* NaSbN₂ [I4̄2d], spin polarisation off: r2SCAN calculated band gap 1.81 eV
* NaPF6 [P1]: r²SCAN+rVV10 calculated density 2.36 g/cc, atomization energy per atom 4.22 eV/atom; vs measured: NaPF6 (cubic, Fm-3m): density 2.505 g/cm³
* BaCu₂SnSe₄ [Ama2]: r2SCAN m_h* along the heaviest direction 5.65 mₑ, energy separation between the highest and second-highest valence bands at the VBM k-point 0.30 eV, closest approach in energy of the next band to the lowest conduction band in the vicinity of the CBM 0.63 eV, minimum VB1–VB2 splitting over states near the VBM 0.00 eV, absolute CBM offset between spin channels 0.00 eV, energy separation between the VBM and the opposite-spin valence band edge 0.00 eV
* Tl₄Sn₂SiO₃(PO₄)₂ [P2₁]: r²SCAN+rVV10 compression modulus 24 GPa